Computed values

r2SCAN meta-GGA predicts that TiSi2-type titanium digermanide(131) surface has a workfunction of 4.32 eV.